Calculated properties

* LiHg3 (space group P63/mmc): r2SCAN+D3(BJ) density of states within about 0.2 eV of the Fermi level 0.282 states/eV per atom